Simulation summary

Ta3Ru3Pd2 in Pmmm by LDA -> calculated band gap E_g 0.0 eV
Mg4PdPt2 in R-3m, no. 166 by WC -> calculated band gap E_g 0.0 eV
MgCd3SeTe3 in R3m, no. 160 by B1WC -> calculated band gap E_g 1.7 eV
ZrSeTe in I2_12_12_1, no. 24, +0.5% axial strain in the [010] direction by HSE06 -> calculated band gap E_g 1.7 eV
CrMn2I6 in C2/m, no. 12, biaxial ε_∥ = +0.5%, (001) plane by HSE06 -> calculated band gap E_g 2.0 eV
Ag3InAl2Se6 in I-4, no. 82, under 4 GPa by HSE06 -> calculated band gap E_g 2.0 eV
TlPS3 in Immm, no. 71 by revPBE0 -> calculated band gap E_g 3.6 eV
BaAl2HfO6 in R32, no. 155 by HSE06 -> calculated band gap E_g 4.8 eV
Pb4CdS2Se3 in R3m, no. 160, under 8 GPa by r2SCANh (remark: doubtful) -> calculated band gap E_g 0.6 eV
calcium selenide (CaSe) in P6_3/mmc, no. 194 by LDA -> calculated band gap E_g 1.5 eV [measured: CaSe (phase not stated): band gap = 3.85 eV (2 K, indirect, X-Γ)]
ZnIn2SnP4 in Pmm2, no. 25 by r2SCAN0 -> calculated band gap E_g 2.0 eV
AgIn3As2Te2 in P-4m2, no. 115, +0.75% shear deformation between [001] and [100] by GGA-PBEsol -> calculated band gap E_g 0.0 eV